ScAl₃C₃ (P6₃/mmc), (0001) surface
functional: r²SCAN
remark: may be polar
surface energy: 1.95 J/m²

Ni₃RhSi₂ (Pmc2₁), (010) surface
functional: the study of adsorption in the RPA (on RPBE's orbitals and structures)
energy of CO on one atom less that at its best other site, in the RPA: -0.07 eV
energy of H on one atom less that at its best other site, in the RPA: 0.25 eV

CdZnSi₂As₄ (I-4)
functional: r²SCAN
net moment: 0.00 μB per atom

Zr6As2O (C2/m), interstitial N
functional: GGA-PBEsol
binding energy of one added N atom: 4.19 eV
volume that one added N atom takes up: 0.8 Å³
change of the cell's net moment with one N atom added: 0.00 μB